Task: estimate the DFT-r2SCAN result for Sr2TiRuO6 (P4/mmm) (+1.6% biaxial strain in the (001) plane) (remark: doubtful).
Answer: spin polarisation near the Fermi level -89.86 % and maximum spin magnetic moment on a single atom 1.437 μB

Task: estimate the DFT (LDA) result for Mg2CuZnO4 (P4/mmm) (on the lattice of Mg2CdZnO4).
Answer: mean density of states in a window of roughly ±0.2 eV centred on E<sub>F</sub> 0.200 states/eV per atom and maximum spin magnetic moment on a single atom 0.000 μB

Q: What does PBE0 give for Cs3Na2Br5 (I4/mmm)?
A: The computed E<sub>g</sub> is 5.46 eV.

Q: What does PET-OMAD-S (machine-learned potential) give for cubic perovskite SrNbO<sub>3</sub> (-2% uniaxial strain parallel to [001])?
A: The strain energy per atom is 5.624 meV per atom and the applied uniaxial stress (σ > 0 for tension) is -7.244 GPa.